First-principles data

Calculations on a neutral Sn interstitial in Sn4As3 [R-3m] (28-atom cell, Sn-rich) with DFT-PBEsol yield a ΔE$_f$ of 2.00 eV.

Calculations on a neutral P interstitial in zinc-blende GaP [#216] (supercell of 32 atoms, under gallium-rich conditions) with MACE-MPA-0 (machine-learned potential) yield a ΔE$_f$ of 4.09 eV.

Calculations on a neutral Sr interstitial in Sr2CuO3 [Immm] (30-atom cell, from the pure elements) with DFT-PBE yield a ΔE$_f$ of 2.72 eV.

Calculations on a neutral vacancy on the In sublattice (11-fold site) in BiIn$_2$ [#187] (supercell of 27 atoms, under bismuth-rich conditions) with DFT-r2SCAN (remark: doubtful: it includes the strain energy of another functional's geometry) yield a ΔE$_f$ of 0.38 eV.

With SevenNet-0 (machine-learned potential), we obtain for a neutral vacancy on the Mo sublattice in Cr3Si-type Mo$_3$Os (supercell of 32 atoms, under molybdenum-rich conditions) a ΔE$_f$ of 2.42 eV.

With MACE-MPA-0 (machine-learned potential), we obtain for a neutral vacancy on the Mo sublattice (next to 3 S and 3 Se) in MoS$_2$Se$_2$Ti [#156] (36-atom host supercell, chemical potentials taken from the elemental phases) (remark: doubtful: it includes the strain energy of another functional's geometry) a ΔE$_f$ of 4.21 eV.

Calculations on a neutral vacancy on the O sublattice (next to 1 Nb and 2 V) in NbO$_4$V [#44] (24-atom host supercell, chemical potentials taken from the elemental phases) with DFT-PBEsol yield a ΔE$_f$ of 5.14 eV.

With DFT-PBE, we obtain for a neutral vacancy on the Sn sublattice (site 2 of 2) in C$_5$GeSi$_4$Sn$_2$ [#6] (24-atom host supercell, chemical potentials taken from the elemental phases) a ΔE$_f$ of 3.36 eV.

With PET-MAD-S 1.6 (machine-learned potential), we obtain for a neutral vacancy on the S sublattice (site 1 of 2) in ordered PtS$_{0.4}$Se$_{1.6}$ [#1] (30-atom host supercell, chemical potentials taken from the elemental phases) (remark: doubtful: it includes the strain energy of another functional's geometry) a ΔE$_f$ of 2.19 eV.

Calculations on a neutral Sb-on-Al antisite in AlSb [F-43m] (32-atom cell, Sb-rich) with DFT-r2SCAN (remark: doubtful: it includes the strain energy of another functional's geometry) yield a ΔE$_f$ of 1.37 eV.

With DFT-r2SCAN, we obtain for a neutral Y-on-Sc antisite (site 2 of 4) in YSc4Al2N7 [Cm] (42-atom cell, from the pure elements) a ΔE$_f$ of 0.79 eV.

With DFT-PBEsol, we obtain for a neutral Ga-on-Sc antisite defect in ordered Sc$_{0.25}$Ga$_{0.25}$Al$_{0.5}$N [#8] (32-atom host supercell, chemical potentials taken from the elemental phases) a ΔE$_f$ of 1.86 eV.

With DFT-PBEsol, we obtain for a neutral Ag vacancy in AgTcO4 [I41/a] (24-atom cell, from the pure elements) (remark: doubtful: it includes the strain energy of another functional's geometry) a ΔE$_f$ of 1.22 eV.

With DFT-PBEsol, we obtain for a neutral vacancy on the Si sublattice in FeB-type SiTi [#62] (supercell of 32 atoms, under titanium-rich conditions) (remark: doubtful: it includes the strain energy of another functional's geometry) a ΔE$_f$ of 1.44 eV.

With SevenNet-0 (machine-learned potential), we obtain for a neutral vacancy on the C sublattice in C$_2$TaZr [#166] (28-atom host supercell, chemical potentials taken from the elemental phases) a ΔE$_f$ of 1.27 eV.

Calculations on a neutral vacancy on the S sublattice (next to 3 Sn) in PtS$_2$Se$_2$Sn [#156] (24-atom host supercell, chemical potentials taken from the elemental phases) with rev-vdW-DF2 yield a ΔE$_f$ of 1.55 eV.

With PET-MAD-S 1.6 (machine-learned potential), we obtain for a neutral vacancy on the N sublattice in ordered Ta$_{0.5}$Nb$_{0.5}$N [#187] (36-atom host supercell, chemical potentials taken from the elemental phases) a ΔE$_f$ of 1.63 eV.

Calculations on a neutral vacancy on the Ta sublattice in ordered AlTa$_{0.5}$Nb$_{0.5}$O$_4$ [#30] (48-atom host supercell, chemical potentials taken from the elemental phases) with SevenNet-l3i5 (machine-learned potential) yield a ΔE$_f$ of 17.42 eV.

Calculations on a neutral vacancy on the Ge sublattice (site 1 of 2) in Ge$_2$HfN$_8$Si$_2$Sn [#1] (28-atom host supercell, chemical potentials taken from the elemental phases) with DFT-r2SCAN yield a ΔE$_f$ of 6.46 eV.

With DFT (LDA), we obtain for a neutral vacancy on the Ge sublattice (next to 4 Ge) in Ge$_3$Pb [#115] (supercell of 32 atoms, under germanium-rich conditions) a ΔE$_f$ of 1.92 eV.

With DFT-r2SCAN, we obtain for a neutral vacancy on the Ga sublattice in ordered Ga$_{0.5}$Al$_{0.5}$P [#160] (28-atom host supercell, chemical potentials taken from the elemental phases) (remark: doubtful: it includes the strain energy of another functional's geometry) a ΔE$_f$ of 4.95 eV.

With PET-OMAD-S (machine-learned potential), we obtain for a neutral Si-on-Sn antisite defect (site 3 of 3) in ordered Sn$_{0.25}$Si$_{0.75}$ [#146] (supercell of 24 atoms, under silicon-rich conditions) a ΔE$_f$ of 0.37 eV.

With DFT-r2SCAN, we obtain for a neutral vacancy on the Mg sublattice in BMgO$_3$Rb [#194] (36-atom host supercell, chemical potentials taken from the elemental phases) a ΔE$_f$ of 5.77 eV.

With DFT-PBEsol, we obtain for neutral interstitial O in β-N$_4$Si$_3$ [#176] (supercell of 28 atoms, under silicon-rich conditions) a ΔE$_f$ of 2.01 eV.

Calculations on a neutral As-on-Sb antisite defect in ordered CuMnAs$_{0.5}$Sb$_{0.5}$ [#99] (24-atom host supercell, chemical potentials taken from the elemental phases) with DFT (LDA) (remark: doubtful: it includes the strain energy of another functional's geometry) yield a ΔE$_f$ of -0.75 eV.

With PET-OMat-S (machine-learned potential), we obtain for a neutral Sb-on-As antisite defect in ordered AlAs$_{0.25}$Sb$_{0.75}$ [#121] (32-atom host supercell, chemical potentials taken from the elemental phases) a ΔE$_f$ of 0.66 eV.

With DFT-PBE, we obtain for a neutral vacancy on the Ge sublattice in ordered Ge$_{0.5}$SiSn$_{0.5}$C [#156] (24-atom host supercell, chemical potentials taken from the elemental phases) (remark: doubtful: it includes the strain energy of another functional's geometry) a ΔE$_f$ of -0.46 eV.

With optB88-vdW, we obtain for a neutral Mg-on-Cd antisite (site 2 of 2) in MgCd2ZnO4 [R3m] (32-atom cell, from the pure elements) (remark: doubtful: it includes the strain energy of another functional's geometry) a ΔE$_f$ of -3.57 eV.

Calculations on a neutral Te-on-Se antisite defect in ordered ZnSe$_{0.5}$Te$_{0.5}$ [#160] (+0.5% biaxial strain in the (0001) plane (cubic {111}), 28-atom supercell, referenced to the pure elements) with DFT-r2SCAN (remark: doubtful: it includes the strain energy of another functional's geometry) yield a ΔE$_f$ of 0.52 eV.

Calculations on neutral interstitial H in ReSiZr [#157] (27-atom host supercell, chemical potentials taken from the elemental phases) with DFT-PBEsol yield a ΔE$_f$ of -0.10 eV.

Calculations on a neutral H interstitial in SnSi7C8 [F-43m] (32-atom cell, from the pure elements) with DFT-r2SCAN (remark: doubtful: it includes the strain energy of another functional's geometry) yield a ΔE$_f$ of 3.12 eV.

With DFT-PBEsol, we obtain for a neutral Pd vacancy (next to 12 Pd) in LiPd7 [Fm-3m] (32-atom cell, Pd-rich) a ΔE$_f$ of 1.76 eV.